Calculated properties

Crystal, Space group, Functional, Result, experiment
CaSb₂O₄, "I4/mmm, no. 139", HSE06, calculated band gap E_g 1.8 eV, -
MgMn2As2, P42/nmc, r2SCAN+rVV10, magnetic moment 0.0 μB/atom, -
Ni₃Na₂O₆, "C2/m, no. 12", r2SCAN+U, volumetric mass density 4.61 g/cm^3; ΔE vs. competing phases -4 meV per atom, -
Ti₂SiO₅, "I4₁/amd, no. 141", HSE06, Heyd–Scuseria–Ernzerhof (HSE06) energy gap E_g 2.37 eV, -
Be₂Pt₆GdRb, "P6/mmm, no. 191", r2SCAN, largest atomic magnetic moment 7.02 Bohr magnetons; magnetisation μ_0M 0.39 T; absolute value of the spin polarization at E_F 7 %; FM stabilisation energy against the most favourable competing order 0.0 meV per magnetic atom, -
ZrCe₂O₆, "P3̄m1, no. 164", r2SCAN, magnetic moment 0.0 μB/atom, -
I₂O₅, "C2/c, no. 15", r2SCAN+D4, volumetric mass density 4.79 g/cm^3, I2O5 (P21/c): density = 4.98 g/cm³ (298 K)
ZrFe₃Ba₄O₁₂, "P4/mmm, no. 123", r2SCAN, magnetic moment 0.6 μB/atom, -